Calculated properties

Zr2Sc2Co3Ga (space group P4mm), 2 + 2 superlattice by DFT-PBEsol -> ΔEf -0.41 eV atom⁻¹
NbWS4 (space group R-3m), 2 + 2 superlattice by r2SCAN+D3(BJ) -> crystallographic density Dx 5.936 g/cc, mean distance to the closest neighbouring atom 2.442 Å, unit-cell parameter a 3.291 Å, unit-cell edge length c 72.48 Å, average distance d_avg from Nb to the 6 nearest atoms 2.458 Å, average distance d_avg from W to the 6 nearest atoms 2.426 Å